Calculated properties

DFT (r2SCAN) predicts that Cu2HgSiSTe3 (Cm) has a lattice parameter a of 8.463 Å, a cell parameter along the b axis of 8.515 Å and a lattice parameter c of 7.037 Å.
GAM gives C14 Laves phase ScTc$_2$ (P6$_3$/mmc, no. 194) a density of states within about 0.4 eV of the Fermi energy of 0.946 states/eV per atom.
SevenNet-0 (machine-learned potential) predicts that Zn$_4$SiGeO$_8$ (I$\bar{4}$, no. 82) has a bulk modulus K of 122 GPa.
DFT (r2SCAN) predicts that the (001) surface of Sn4OF6 (P212121) (8.0 Å film) has an ionization potential (IP) of 6.04 eV.
DFT (LDA) gives the (100) surface plane of BeZnGe$_2$As$_4$ (I$\bar{4}$, no. 82) (13.8-Å-thick slab) a calculated E$_g$^dir of 0.867 eV.
DFT-PBEsol gives the (001) surface of Au3InGaSb (P21/m) (8.1 Å film) a calculated bandgap energy of 0.00 eV.
TM predicts that the Sr-Mg-Ag compound Sr$_2$MgAg (P4/mmm, no. 123) has a density of states within about 0.4 eV of the Fermi energy of 0.839 states/eV per atom.
DFT (r2SCAN) predicts that a neutral B-on-Hg antisite in HgB2SnO6 (R-3) (40-atom cell) has an average outward displacement of the defect's nearest neighbors of -0.268 Å and a maximum host-atom displacement of 0.747 Å.
rev-vdW-DF2 predicts that the Nb-Ru-Al compound NbRu$_5$Al$_4$ (P4/mmm, no. 123) (remark: doubtful: it includes the strain energy of another functional's geometry) has an E$_f$ of -0.56 eV per atom.
rVV10 predicts that a nanosheet of manganese tin sulfide (MnSnS$_4$) (P2/m, no. 10) (thickness of 2 layers) has a density of states within about 0.2 eV of the Fermi energy of 0.198 states/eV per atom, a degree of spin polarisation around E$_F$ of 27.38 % and a maximum local spin moment of 2.869 μ_B.
HSE12 predicts that the (10$\bar{1}$0) surface plane of cobalt molybdenum phosphide (CoMoP$_2$) (P6$_3$/mmc, no. 194) (14.2-Å-thick slab) has a calculated bandgap energy of 0.00 eV.
DFT-PBEsol gives a neutral Ne interstitial defect in hafnium niobium carbide (Hf$_4$NbC$_4$) (I4/m, no. 87) (36-atom host supercell, chemical potentials taken from the elemental phases) a formation energy of 4.15 eV.
DFT-PBEsol gives VSiGe (P3$_1$12, no. 151) a mean atomic volume of 13.4 Å³/atom.
sX-LDA gives the (010) surface plane of Pb$_3$S$_2$Se (C2/c, no. 15) (12.7-Å-thick slab) an ionization potential (IP) of 5.03 eV.
vdW-DF2 predicts that the (110) surface plane of half-Heusler MnRhSb (8.5-Å-thick slab) has a density of states within about 0.2 eV of the Fermi energy of 0.777 states/eV per atom, a degree of spin polarisation around E$_F$ of -2.92 % and a maximum local spin moment of 3.754 μ_B.
rMS-RPBEl gives a (101) film of ScTa2Ga4 (about 13 Å thick (on the ordered crystal's own axes), with In for the outermost Ga) a workfunction of 4.37 eV.
DFT (r2SCAN) gives Hf$_2$Sn$_2$Ge$_4$SO$_{15}$ (Cm, no. 8) (distant dopant pair) a calculated max. energy gap near E$_F$ of 1.488 eV and a calculated energy of the lowest unoccupied state relative to the highest occupied state of 1.488 eV.
hybrid DFT (HSE06) predicts that a Bi substitutional on Te (next to 3 Cd and 1 Mg) in MgCd$_3$S$_3$Te (Cm, no. 8) (1 in every 4 substituted) (remark: doubtful: a missing or small moment may come from starting with too little spin, or none) has a calculated energy of the lowest unoccupied state relative to the highest occupied state of 0.000 eV, a net spin magnetization integrated over the cell of 0.000 μ_B and a maximum local spin moment of 0.000 μ_B.
DFT (r2SCAN) predicts that the (0001) surface plane of Ba-Pb compound BaPb$_3$ (R$\bar{3}$m, no. 166) (14.2-Å-thick slab) has a mean NN distance of 3.373 Å, a film thickness t from the outermost nuclear positions of 11.27 Å and a minimum distance between any two atoms of 3.176 Å.
HSE06+SOC predicts that chalcopyrite ZnSnP2 (I-42d) has a calculated max. energy gap near E$_F$ of 1.763 eV and a calculated energy of the lowest unoccupied state relative to the highest occupied state of 1.763 eV. In experiments on it, the band gap is 1.66 eV.
BEEF-vdW predicts that a neutral vacancy on the Zr sublattice in Zr-Co-Al compound Zr$_2$Co$_2$Al (Immm, no. 71) (supercell size: 30 atoms) has a density of states within about 0.4 eV of the Fermi energy of 0.903 states/eV per atom.
DFT-PBEsol predicts that a Br substitutional on O (4-fold site) in zinc vanadium oxide (Zn$_3$V$_2$O$_8$) (Cmce, no. 64) (1 in every 16 substituted) has a substitution energy E$_{sub}$ of 3.59 eV.
DFT (LDA) gives the (110) surface of Sc2IrCo (Fm-3m) (11.1 Å film) a magnetic moment of 0.00 μ_B/atom.
DFT-PBEsol gives the (110) surface plane of Rh-Al compound Rh$_4$Al (I4/m, no. 87) (8.4-Å-thick slab) a workfunction of 4.90 eV.